a-InGaZnO (In:Ga:Zn = 1:3:2), Zn atom (bonded to 4 O; 2.48 Å from the defect) at interstitial H (charge +1; as a hydroxyl; nearest metals Zn at 2.5 Å, Zn at 2.5 Å, In at 2.6 Å, In at 2.7 Å and In at 2.8 Å); r²SCAN (remark: not checked against measurements; a learned potential made the glass; without the cell's charged background, about 0.2 eV higher per unit of positive charge; with the core hole its sign may differ); initial-state ΔBE(Zn 1s) vs. the Zn mean in the defect-free film: 0.11 eV; defect-induced initial-state shift in the Zn 1s binding energy of the same atom: 0.50 eV
a-InGaZnO (In:Ga:Zn = 1:3:6), Zn atom (bonded to 4 O; 2.99 Å from the defect) at an O vacancy with one H 2.9 Å away (charge -1; as H on metal; the missing O was bonded to 1 Ga and 3 Zn; the metals nearest to the vacant site are Zn at 1.7 Å, Ga at 1.7 Å, Zn at 1.7 Å, Zn at 2.6 Å and Zn at 2.9 Å); r²SCAN (remark: not checked against measurements; a learned potential made the glass; metals trap two of the electrons, and in HSE06 such forms are almost never as stable as charge +1; without the cell's charged background, about 0.2 eV higher per unit of positive charge; with the core hole its sign may differ); initial-state ΔBE(Zn 1s) vs. the Zn mean in the defect-free film: 0.13 eV; defect-induced initial-state shift in the Zn 1s binding energy of the same atom: 0.07 eV